First-principles data

Ca2Ag2CuNi7 (space group Pm, #6) | PBEsol | near-Fermi-level density of states (DOS, window half-width ≈ 0.4 eV): 1.039 states/eV per atom | GH: 61.56 GPa | VRH-averaged elastic modulus E: 160.0 GPa | highest Gamma-point phonon wavenumber of the calculated cell: 304.7 cm-1 | enthalpy of mixing ΔH_mix from the F-43m end members CaAgCu4 and CaAgNi4: 3.330 meV/atom | ν_VRH: 0.299